Calculated properties

With one-shot HSE06 on r2SCAN+rVV10 orbitals and geometries, we obtain for a free-standing (011) film of 4 cation layers cut from polar orthorhombic (Pca21) HfO2 (polar axis c, 1×2 cell, with 1 × (O²⁻ added on the positive face and O²⁻ taken off on the negative face) per 74 Å² cell, faces named by its polarization as cut) (remark: not checked against measurements; the film left that phase as it relaxed, and what it became depends on the search) a slab energy in excess of the bulk crystal divided by the total area of both surfaces of 1.426 J/m^2, an E − E(bulk monoclinic P21/c) of 898.3 meV per cation and a ΔE per added surface charge pair vs. the bare slab (ΔE < 0 is favorable) of -2.711 eV.